compound & space group & system & method & remark & result \\
\hline
SrLaAlO4 & I4mm & - & r2SCAN & signs depend on the cell's orientation & piezoelectric coefficient d$_{15}$ 3.8 pC/N; piezoelectric coefficient d$_{31}$ 3.3 pC/N; piezoelectric coefficient d$_{33}$ -8.8 pC/N \\
LaCuMg2S4 & Cmcm & holes & r²SCAN + spin-orbit coupling & - & S (900 K, doping 1e+18 cm⁻³) 711 uV/K; S (900 K, doping 1e+19 cm⁻³) 514 uV/K; S (900 K, doping 1e+20 cm⁻³) 320 uV/K; S (900 K, doping 1e+21 cm⁻³) 150 uV/K \\
CaSn$_{2}$S$_{3}$ (calcium tin sulfide) & I4/mmm & - & r²SCAN + spin-orbit coupling & The undoped crystal's own electrons and holes change the coefficient by 10 μV/K or more up to 10¹⁹ per cm³ at 600 K and up to 10¹⁹ at 900 K, and the second set's often at heavier doping and lower temperature too. Those values hang on the gap, and on giving electrons and holes the same relaxation time. r2SCAN usually makes a gap too narrow. HSE06 gives these bands a gap of 0.47 eV & undoped Seebeck coefficient at 300 K 165 uV/K; undoped Seebeck coefficient at 600 K 92 uV/K; undoped Seebeck coefficient at 900 K 67 uV/K \\
Y$_{3}$Au$_{3}$Sb$_{4}$ (yttrium gold antimonide) & I$\bar{4}$3d & - & r2SCAN & - & largest linear electro-optic coefficient 1.95 pm/V; maximum electro-optic figure of merit n³r 210 pm/V; largest electro-optic n³r normalised to the permittivity along the field 6.82 pm/V; real part of the refractive index 4.757 \\